{"compound": "monoclinic Na2CeAcSe4", "space_group": "P2/m, No. 10", "method": "r2SCAN+rVV10", "net magnetization [μB per atom]": 0.00}
{"compound": "monoclinic NiPd2Pt3", "space_group": "C2/c, No. 15", "method": "r2SCAN meta-GGA", "net magnetization [μB per atom]": 0.46}
{"compound": "La5Mg", "space_group": "C2/m", "method": "r2SCAN meta-GGA", "net magnetization [μB per atom]": 0.00}
{"compound": "tetragonal V2Pt9In", "space_group": "P4/mmm, No. 123", "method": "r2SCAN meta-GGA", "net magnetization [μB per atom]": 0.00}
{"compound": "HfFe4Ge2", "space_group": "P42/mnm", "method": "r2SCAN meta-GGA", "net magnetization [μB per atom]": 1.37}
{"compound": "tetragonal VWPt4", "space_group": "P4/mmm, No. 123", "method": "r2SCAN meta-GGA", "net magnetization [μB per atom]": 0.00}
{"compound": "triclinic NaMnGe2Cl8", "space_group": "P-1, No. 2", "method": "r2SCAN+U+rVV10", "net magnetization [μB per atom]": 0.00}
{"compound": "triclinic RaFe2(PO4)2", "space_group": "P-1, No. 2", "method": "r2SCAN+U", "net magnetization [μB per atom]": 0.00}
{"compound": "HfV3O9", "space_group": "Cc", "method": "r2SCAN+U", "net magnetization [μB per atom]": 0.08}
{"compound": "monoclinic Rb3K2BaBr6", "space_group": "C2/m, No. 12", "method": "r2SCAN+rVV10", "net magnetization [μB per atom]": 0.00}
{"compound": "Cu5ZnO8", "space_group": "F-43m", "method": "r2SCAN meta-GGA", "net magnetization [μB per atom]": 0.00}
{"compound": "CaCu2F6", "space_group": "I4/mmm", "method": "r2SCAN+U", "net magnetization [μB per atom]": 0.00}